First-principles data

With DFT (r2SCAN), we obtain for Cu$_4$Ge$_2$Se$_5$S (P1) an energy of mixing from Cu2GeSe3 and Cu2GeS3 in the Cc structure of 11.34 meV/atom.